DFT results

harmonic transition-state theory on optB88-vdW//rev-vdW-DF2 gives the reaction CH3O* + NH3* → CH3OH* + NH2* on Hf/N-terminated HfN(100) (remark: the same calculation in rev-vdW-DF2 missed its lab check on barriers; a lower minimum lies just before the saddle) a log10 of the site-normalized forward rate constant in s⁻¹ at unit coverages, 200 °C of 0.8, a log10 of the site-normalized forward rate constant in s⁻¹ at unit coverages, 300 °C of 2.7 and a log10 of the site-normalized forward rate constant in s⁻¹ at unit coverages, 400 °C of 4.0.